Task: estimate the r2SCAN result for an O atom (bonded to 2 In, 1 Ga and 1 Zn; to 1 In, 1 Ga and 1 Zn without the defect; 3.36 Å from the defect) at interstitial H (charge -1; as a hydroxyl; nearest metals Zn at 2.6 Å, In at 2.6 Å, In at 2.7 Å, Ga at 3.0 Å and In at 3.4 Å) in amorphous InGaZnO₄ generated with a cooling rate of 270 K/ps (remark: not checked against measurements; a learned potential made the glass; metals trap two of the electrons, and in HSE06 such forms are almost never as stable as charge +1; without the cell's charged background, about 0.2 eV higher per unit of positive charge; with the core hole its sign may differ).
Answer: initial-state O 1s binding-energy shift (relative to its element's mean in the defect-free film) -0.02 eV and initial-state O 1s binding-energy shift (relative to the same atom without the defect) 0.23 eV